DFT results

PBE gives ordered Na$_{1.5}$Li$_{1.5}$Bi in P-6m2 an a-axis length of 5.184 Å and a unit cell dimension c of 9.234 Å.
MACE-MPA-0 (machine-learned potential) predicts that AuIn$_4$ in Ccce has a modulus of rigidity (Hill average) of 6.91 GPa, an isotropic Young's modulus in the Voigt–Reuss–Hill (VRH) scheme of 19.66 GPa, a Poisson's ratio (Voigt–Reuss–Hill average) of 0.423, a speed of sound (longitudinal, polycrystalline) of 2.464 km s⁻¹, an aggregate shear-wave velocity V$_S$ of 0.902 km s⁻¹ and a θ$_D$ from the mean sound velocity of 103.4 K.